Calculated properties

ZrO2, tetragonal, S.G. P42/nmc, coherent with the (101) plane of the polar phase at +2% biaxial strain, in its own most stable orientation by r2SCAN+rVV10 -> average AIM (Bader) charge of Zr 2.69 e